Calculated properties

ferroelectric NbLiO3 [R3c], (11-20) surface, 10.3 Å thick film
functional: optB88-vdW
conduction band minimum below the vacuum level: 4.05 eV
lab value: NbLiO3 (R3c): electron affinity = 1.5 eV

Al2GaP3 [I-4m2], (100) surface, 7.8 Å thick film
functional: HSE06@PBE
conduction band minimum below the vacuum level: 3.98 eV

4H-ZnS [P63mc], (11-20) surface, 5.7 Å film
functional: DFT (r2SCAN)
conduction band minimum below the vacuum level: 3.17 eV
lab value: ZnS (zincblende, F-43m): electron affinity = 3.9 eV

InGaAsSb [R3m], (11-20) surface, 4.4 Å film
functional: DFT-PBE
conduction band minimum below the vacuum level: 3.78 eV

Al5N2P2As [R3m], (11-20) surface, 3.6 Å thick film
functional: DFT-PBEsol
conduction band minimum below the vacuum level: 3.65 eV

AuBiO3 [Ama2], (010) surface, 19.8 Å thick film
functional: DFT (LDA)
conduction band minimum below the vacuum level: 5.10 eV

orthorhombic BaI2 [Pnma], (010) surface, 8.2 Å film
functional: optB88-vdW
conduction band minimum below the vacuum level: 3.01 eV

Si5C [I-4m2], (100) surface, H-terminated 3.6 Å slab
functional: DFT-PBEsol
conduction band minimum below the vacuum level: 3.48 eV

SnBiSbTe4 [R3m], sheet, 2 layers
functional: DFT (r2SCAN)
remark: doubtful
conduction band minimum below the vacuum level: 4.33 eV

rutile-type ZrO2, (100) surface, 9.8 Å thick film
functional: HSE06@PBE
conduction band minimum below the vacuum level: 2.90 eV
lab value: ZrO2 (phase not stated): electron affinity = 2.5 eV

MgSiSb2 [Pna21], (010) surface, 9.0 Å thick film
functional: PBE+D3(BJ)
conduction band minimum below the vacuum level: 3.98 eV

GaAlPBr, 2D sheet
functional: PBEsol+SOC
conduction band minimum below the vacuum level: 4.95 eV

ZnSiSb2 [P3m1], (11-20) surface, 8.6 Å film
functional: DFT-PBE
conduction band minimum below the vacuum level: 4.40 eV

Cd3SeTe2 [P3m1], (11-20) surface, 6.9 Å thick film
functional: DFT-PBE
conduction band minimum below the vacuum level: 3.99 eV

NbBiTe4 [Pmn21], (100) surface, 3.8 Å thick film
functional: DFT-PBEsol
conduction band minimum below the vacuum level: 4.03 eV

half-Heusler PtTiGe, (110) surface, 10.5 Å thick film
functional: DFT-PBEsol
conduction band minimum below the vacuum level: 4.23 eV

ordered Sn0.5Ge0.5S [Pmc21], 2D sheet, 4L
functional: PBE0@PBE
remark: doubtful
conduction band minimum below the vacuum level: 4.16 eV

Al2SeS, sheet
functional: DFT (r2SCAN)
conduction band minimum below the vacuum level: 3.91 eV

Cd2Sn3O8 [C2/m], (100) surface, 10.6 Å film
functional: PBE0@PBE
conduction band minimum below the vacuum level: 3.96 eV

TiSiC2 [P3m1], (11-20) surface, 4.9 Å film
functional: DFT-PBE
conduction band minimum below the vacuum level: 3.65 eV

Hf3SSe5 [Cm], 2D sheet, 3L
functional: PBE+D3(BJ)
conduction band minimum below the vacuum level: 5.06 eV

GaAl2In3N6 [Cm], (010) surface, 14.9 Å thick film
functional: PBE+D3
conduction band minimum below the vacuum level: 4.34 eV

GaS [P-6m2], 2D sheet, 4L
functional: DFT (LDA)
remark: doubtful: the cell may not be fully relaxed
conduction band minimum below the vacuum level: 4.02 eV

zinc-blende Sn0.5Ge0.5, (110) surface, H-terminated 8.8 Å slab
functional: DFT-PBE
conduction band minimum below the vacuum level: 4.00 eV

schiavinatoite (BNbO4), (110) surface, 6.5 Å thick film
functional: DFT (LDA)
conduction band minimum below the vacuum level: 5.35 eV

Zn2CdSSe2 [Cm], (010) surface, 8.1 Å thick film
functional: DFT-PBE
conduction band minimum below the vacuum level: 4.04 eV

ReTaS4 [Pm], 2D sheet, 3L
functional: r2SCAN+rVV10
remark: doubtful
conduction band minimum below the vacuum level: 4.65 eV

InN, (11-20) surface, 9.0 Å thick film
functional: HSEsol
conduction band minimum below the vacuum level: 4.93 eV
lab value: InN (P63mc): electron affinity = 5.8 eV (approximate value)

W3S4Se2 [Cm], 2D sheet, 3L
functional: DFT (LDA)
remark: doubtful
conduction band minimum below the vacuum level: 3.74 eV

MgO2 [R-3m], (11-20) surface, 7.9 Å thick film
functional: DFT-PBEsol
conduction band minimum below the vacuum level: 2.27 eV

ordered Hg0.5Mg0.5Se0.5Te0.5 [R3m], (11-20) surface, 13.5 Å thick film
functional: PBE+D3(BJ)
conduction band minimum below the vacuum level: 3.94 eV

ordered Sn0.5Ge0.5O2 [P-421m], (001) surface, 12.2 Å thick film
functional: DFT-PBE
conduction band minimum below the vacuum level: 5.73 eV